vdW-DF-cx run on hexagonal Ba2RhAg (P63/mmc) finished: crystal density = 5.52 g/cc, decomposition energy ΔEd (compound minus competing phases) = 83 meV/atom, electronic DOS g(EF) = 0.27 per eV per atom
r²SCAN run on orthorhombic Nb4Au (Fmmm) finished: crystal density = 10.62 g/cc, cohesive energy per atom = 5.91 eV per atom, electronic DOS g(EF) = 0.89 per eV per atom
r²SCAN run on tetragonal LaMgSb2 (P4/nmm) finished: crystal density = 5.96 g/cc, decomposition energy ΔEd (compound minus competing phases) = 77 meV/atom, cohesive energy per atom = 3.60 eV per atom, electronic DOS g(EF) = 0.37 per eV per atom
r²SCAN+rVV10 run on monoclinic Cu2GeSeS2 (Cc) finished: crystal density = 4.97 g/cc, decomposition energy ΔEd (compound minus competing phases) = 2 meV/atom, cohesive energy per atom = 3.91 eV per atom
r²SCAN run on CaPtAl (Pnma) finished: crystal density = 7.29 g/cc, decomposition energy ΔEd (compound minus competing phases) = -17 meV/atom, cohesive energy per atom = 4.82 eV per atom, electronic DOS g(EF) = 0.42 per eV per atom
r²SCAN+rVV10 run on triclinic CoNi7Si8 (P-1) finished: crystal density = 6.12 g/cc, decomposition energy ΔEd (compound minus competing phases) = 3 meV/atom, cohesive energy per atom = 5.36 eV per atom, electronic DOS g(EF) = 0.23 per eV per atom
r²SCAN run on monoclinic La2Ga4O9 (C2/m), no spin finished: crystal density = 5.87 g/cc, cohesive energy per atom = 5.59 eV per atom
r²SCAN run on Ga4SnO8 (C2/m) finished: crystal density = 5.81 g/cc, decomposition energy ΔEd (compound minus competing phases) = 10 meV/atom, cohesive energy per atom = 4.90 eV per atom
r²SCAN+rVV10 run on monoclinic Cs2Ga3(As3O10)(AsO4)2 (C2/c) finished: crystal density = 4.48 g/cc, decomposition energy ΔEd (compound minus competing phases) = -7 meV/atom, cohesive energy per atom = 4.48 eV per atom [lab value: Cs2Ga3(As3O10)(AsO4)2 (monoclinic): density 4.384 g/cm³ (single crystal, calculated from X-ray cell)]
r²SCAN+rVV10 run on InSb2Se3 (C2/m) finished: crystal density = 5.78 g/cc, decomposition energy ΔEd (compound minus competing phases) = 149 meV/atom, cohesive energy per atom = 2.98 eV per atom, electronic DOS g(EF) = 0.13 per eV per atom
r²SCAN run on monoclinic Mg3Ag6Ga (P21/m) finished: crystal density = 7.48 g/cc, decomposition energy ΔEd (compound minus competing phases) = 17 meV/atom, cohesive energy per atom = 2.65 eV per atom, electronic DOS g(EF) = 0.26 per eV per atom
r²SCAN+rVV10 run on cubic Cd24Be7PdSe32 (P-43m) finished: crystal density = 5.52 g/cc, decomposition energy ΔEd (compound minus competing phases) = 61 meV/atom, cohesive energy per atom = 3.04 eV per atom, electronic DOS g(EF) = 0.14 per eV per atom
r²SCAN run on β-Si3N4 (P63/m) finished: crystal density = 3.20 g/cc, decomposition energy ΔEd (compound minus competing phases) = -500 meV/atom, cohesive energy per atom = 6.02 eV per atom [lab value: density 3.1 g/cm³ (β, ceramic, hot-pressed); Si3N4 (α, P31c): cohesive energy 3993.2 kJ/mol, or 5.9124 eV per atom]
r²SCAN run on monoclinic Ba2Ag3In (Cm) finished: crystal density = 6.75 g/cc, decomposition energy ΔEd (compound minus competing phases) = 51 meV/atom, cohesive energy per atom = 2.84 eV per atom, electronic DOS g(EF) = 0.50 per eV per atom
r²SCAN run on orthorhombic BaNi5B2 (Immm) finished: crystal density = 7.58 g/cc, cohesive energy per atom = 4.83 eV per atom, electronic DOS g(EF) = 0.357 per eV per atom
r²SCAN run on rock-salt ScN (Fm-3m) finished: crystal density = 4.30 g/cc, decomposition energy ΔEd (compound minus competing phases) = -280 meV/atom, cohesive energy per atom = 6.59 eV per atom [lab value: density 4.21 g/cm³ (cubic, theoretical density), cohesive energy 6.7 eV per atom (rock-salt)]